According to r²SCAN+rVV10, an unsupported (100) nanosheet of 4 cation layers taken from the Pbcn polymorph of TiO₂ (isostructural with α-PbO₂) (indexing cell: 4.5 × 5.5 × 4.9 Å, adsorbates: none) (remark: not checked against measurements) has a surface stress component parallel to the 4.88 Å lattice vector (positive = tensile) of -5.89 N/m, a surface stress perpendicular to the 4.88 Å cell edge (tensile positive) of -1.32 N/m and an absolute shear surface stress along the 4.88 Å lattice vector of 0.00 N/m.